Calculated properties

Ti3CN2 (Immm, no. 71) by LDA -> N(E) within ~0.4 eV of E_F 0.340 states/eV per atom
InAl2BSb4 (R3m), Si substituting for B, 1 in 4 by PBE+D3 -> N(E) within ~0.4 eV of E_F 0.104 states/eV per atom
TaP (P-6m2, no. 187), (0001) biaxial strain, ε_∥ = -1.2% by TPSS -> N(E) within ~0.4 eV of E_F 0.161 states/eV per atom
Hf3Ti5Si8 (Pm), Al substituting for Si (site 8 of 8), 12.5% Al by PBE -> N(E) within ~0.4 eV of E_F 0.394 states/eV per atom
SnGeSi (P3m1), neutral Sn-on-Si antisite (next to 4 Sn), 24-atom cell by LDA -> N(E) within ~0.4 eV of E_F 0.062 states/eV per atom
ZnMn2S4 (Fd-3m, no. 227) by PBE -> N(E) within ~0.4 eV of E_F 0.577 states/eV per atom, spin polarisation near the Fermi level -71.20 %, max. atomic spin moment m_s 2.034 μ_B
Zr2Ga (I4/mcm, no. 140), Ge substitutional on Ga (GeGa), dopant: Ge, 25% by r2SCAN -> N(E) within ~0.4 eV of E_F 0.813 states/eV per atom
Zr2AlN MAX phase by WC -> N(E) within ~0.4 eV of E_F 0.381 states/eV per atom
NiCuAl (P3m1, no. 156), Zn substitutional on Ni (ZnNi), 1 in every 9 substituted by PBE -> N(E) within ~0.4 eV of E_F 0.554 states/eV per atom
monoclinic Nb6C5, O substitutional on C (OC) (site 3 of 3), dopant: O, 6.67% by PBE -> N(E) within ~0.4 eV of E_F 0.381 states/eV per atom
Al2NP (R-3m, no. 166) by optB88-vdW -> N(E) within ~0.4 eV of E_F 0.184 states/eV per atom
3R-Ta2CS2 (R-3m, no. 166), I substitutional on S (IS), 1 in every 14 substituted by PBE+D3(BJ) -> N(E) within ~0.4 eV of E_F 0.265 states/eV per atom